Computed values

compound & case & theory & average V–O(phosphoryl) bond length [Å] & mean bond length ⟨V–O_oxo⟩ [Å] & V–water bond distance (avg.) [Å] & no. of H-bonds donated to outer H₂O & number of solute–outer water hydrogen bonds with the solute as acceptor \\
\hline
aqueous [VO(H2PO4)(H2O)4]⁺ & octahedral, doublet, ligand bound by 1 phosphoryl O, protonated at phosphoryl O ×2; ligand, in any protonation state: phosphate & B3LYP-D4/C-PCM with 12 explicit outer waters & 1.977 & 1.584 & 2.147 & 8 & 3 \\